Simulation summary

r²SCAN gives IrRhZnGa (space group F-43m) an enthalpy of formation of -0.5 eV/atom.
SevenNet-l3i5 (machine-learned potential) predicts that the Nb-Mo-Al compound NbMo2Al12 (space group Cm) has an enthalpy of formation of -0.3 eV/atom.
GGA-PBEsol predicts that MgZn2Hg2S3Se2 (space group C2) has an enthalpy of formation of -0.6 eV/atom.
MACE-MPA-0 (machine-learned potential) predicts that Ti3Ir2CoGa2Al (space group Amm2) has an enthalpy of formation of -0.7 eV/atom.
GGA-PBEsol predicts that ReFeP (rhenium iron phosphide) (space group Pnma) has an enthalpy of formation of -0.5 eV/atom.
GGA-PBEsol predicts that the Au-Bi compound AuBi (space group Fm-3m) has an enthalpy of formation of 0.0 eV/atom.
HSE predicts that LaScO3 (lanthanum scandate) (space group P2_1/m) has an enthalpy of formation of -3.6 eV/atom.
BEEF-vdW predicts that a two-dimensional (2D) nanosheet of In2Ga2Se5Te (space group Cm) (1 ML) (remark: doubtful: it includes the strain energy of another functional's geometry) has an enthalpy of formation of -0.4 eV/atom.
MACE-MPA-0 (machine-learned potential) gives the Pd-Cu-Ga compound Pd3CuGa2 (space group P4/mmm) an enthalpy of formation of -0.5 eV/atom.
GGA-PBEsol gives the Ca-Au-Ag compound Ca2Au3Ag (space group Fmmm) an enthalpy of formation of -0.6 eV/atom.
HSE gives β-Na2ThF6 an enthalpy of formation of -3.7 eV/atom.
DFT-LDA gives ordered In0.5Al0.5Se (space group P-1) (remark: doubtful: it includes the strain energy of another functional's geometry) an enthalpy of formation of -0.6 eV/atom.
GGA-PBEsol predicts that VO2 (space group Cmcm) has an enthalpy of formation of -2.3 eV/atom. As measured, VO2 (distorted TiO2 type, P21/c) has a formation enthalpy of -718 kJ/mol.
HSE predicts that Sr3NbAl2O9 (space group P-3m1) has an enthalpy of formation of -2.9 eV/atom.
rMS-RPBEl predicts that β-strontium orthosilicate has an enthalpy of formation of -2.9 eV/atom. In the lab, it shows a formation enthalpy of -3.448 eV/atom (monoclinic).
PET-MAD-S 1.6 (machine-learned potential) predicts that TiRh2 (space group Pnma) has an enthalpy of formation of -0.8 eV/atom.
MACE-MPA-0 (machine-learned potential) predicts that the Ru-Co-Ni compound RuCoNi (space group I4mm) has an enthalpy of formation of 0.1 eV/atom.
MACE-MPA-0 (machine-learned potential) gives the Ti-W-Mn compound Ti4WMn5 (space group P4/mmm) an enthalpy of formation of -0.3 eV/atom.
MACE-MPA-0 (machine-learned potential) predicts that PdPt3Si8 (palladium platinum silicide) (space group C2/m) has an enthalpy of formation of -0.4 eV/atom.
DFT-LDA gives the Zr-Mn-In compound Zr6MnIn2 (space group P-62m) (remark: doubtful: it includes the strain energy of another functional's geometry) an enthalpy of formation of -0.3 eV/atom.
PET-MAD-S 1.6 (machine-learned potential) predicts that SrIn2I4 (strontium indium iodide) (space group C2/m) has an enthalpy of formation of -1.3 eV/atom.
PET-MAD-S 1.6 (machine-learned potential) predicts that vacancy-ordered double perovskite Cs2TeCl6 (space group Fm-3m) has an enthalpy of formation of -1.6 eV/atom.
r²SCAN predicts that NdScGe (neodymium scandium germanide) (space group I4/mmm) has an enthalpy of formation of -0.8 eV/atom.
r²SCAN predicts that the Pt-Ni compound Pt8Ni (space group I4/mmm) has an enthalpy of formation of 0.0 eV/atom.
MACE-MPA-0 (machine-learned potential) predicts that Co2ZnSi (cobalt zinc silicide) (space group Fm-3m) has an enthalpy of formation of -0.3 eV/atom.
r²SCAN+rVV10 gives Ni5Ga2Sb (space group I4/mmm) an enthalpy of formation of -0.2 eV/atom.
HSE predicts that SrCa5SeTe5 (space group Cm) has an enthalpy of formation of -1.9 eV/atom.
SG4 predicts that MgCd2Y4Ag (space group I4mm) (remark: doubtful: it includes the strain energy of another functional's geometry) has an enthalpy of formation of -0.3 eV/atom.
MACE-MPA-0 (machine-learned potential) gives Pb6S5Te (space group C2/m) an enthalpy of formation of -0.5 eV/atom.
GGA-PBEsol gives the Ti-Ir-Ag-Au compound Ti8Ir2AgAu (space group I4/mmm) an enthalpy of formation of -0.5 eV/atom.
vdW-DF-cx predicts that Ga5Al7 (space group C2/m) (remark: doubtful: it includes the strain energy of another functional's geometry) has an enthalpy of formation of 0.0 eV/atom.
HSE predicts that the Nb-Au compound NbAu2 (space group P6/mmm) (remark: doubtful: it includes the strain energy of another functional's geometry) has an enthalpy of formation of -0.1 eV/atom.